Calculated properties

Task: estimate the HSE06-D3(BJ)//r2SCAN+rVV10 with a ωB97M-V cluster correction result for the reaction C2H4(g) → C2H4* (addition to dangling bonds; one C atom bonds to each site) at the two atoms of one dimer (bare Ge and bare Ge) on otherwise chlorine-covered germanium (001)-(2×1) surface (2.56 nm² cell) (remark: r2SCAN+rVV10 missed its lab check on barriers).
Answer: activation barrier (from the adsorbed state) 0.57 eV, transition-state energy (relative to the separated reactants) -0.51 eV and reverse barrier 1.18 eV

Q: What does RPBE//r2SCAN+rVV10 give for the reaction Al(CH3)3(g) → Al(CH3)2* + CH3* (dissociative adsorption; Al(CH3)2 goes to the As atom and CH3 to the Ga atom) at two bonded surface atoms (bare Ga and bare As) on clean GaAs(111)A-(2×2) surface (1.66 nm² cell) (remark: r2SCAN+rVV10 missed its lab check on barriers)?
A: The activation barrier (from the adsorbed state) is 0.15 eV, the transition-state energy (relative to the separated reactants) is 0.40 eV, the reverse barrier is 0.54 eV and the overall barrier (largest rise from any state to a later one) is 0.40 eV.

Task: estimate the RPBE//r2SCAN+rVV10 result for the reaction AsH2C(CH3)3(g) + CH3* → AsHC(CH3)3* + CH4(g) (exchange with a surface group; the molecule's H atom bonds to the surface group's C atom, and the rest of the molecule stays on the surface) at a surface In atom on otherwise adsorbate-free InAs(110) surface (a neighbouring As bears H, 1.57 nm² cell) (remark: not checked against measurements).
Answer: activation barrier (from the adsorbed state) 1.12 eV, transition-state energy (relative to the separated reactants) 1.05 eV and reverse barrier (from the adsorbed products) 1.62 eV

Q: What does ωB97M-V//r2SCAN+rVV10 give for the reaction SiH2Cl2(g) + H* → SiH2Cl* + HCl(g) (exchange with a surface group; the molecule's Cl atom bonds to the surface group's H atom, and the rest of the molecule stays on the surface) at a surface N adatom on H-passivated GaN(0001) (2×2) surface with N adatoms (1.05 nm² cell) (remark: not checked against measurements; a higher saddle may lie on the way; the saddle covers only a later part of the step; the saddle may be that of another motion)?
A: The activation barrier (from the start of the path) is 2.56 eV, the transition-state energy (relative to the separated reactants) is -0.68 eV and the overall barrier (largest rise from any state to a later one, desorption included) is 2.97 eV.